Q: What does MACE-MPA-0 (machine-learned potential) give for the (001) surface of Mn2Fe3 (C2/m) (13.3 Å film)?
A: The surface energy σ is 2.67 J/m2.